First-principles data

PBE+D3(BJ) run on ZnSn₂CuO₄ [#99], at 2 GPa finished: density of states within about 0.2 eV of the Fermi level = 0.225 states/eV per atom